DFT results

1. trigonal Ag2CuIn [P3m1]: SCAN DOS within ~0.2 eV of E_F 0.251 states/eV per atom, avg. Fermi velocity v_F 10.83 10⁵ m/s
2. rhombohedral HgZnTe2 [R3m]: PET-OMAD-S (machine-learned potential) E_form -0.25 eV per atom
3. tetragonal CoNiSn4 [P4/mmm]: RPBE volume 20.8 Å3/atom
4. orthorhombic GeSi2O6 [C222], +1.2% equibiaxial strain in (001): CHGNet 0.3.0 (machine-learned potential) energy difference ΔE with respect to the unstrained lattice 1.312 meV/atom, average in-plane stress (tensile positive) 1.170 GPa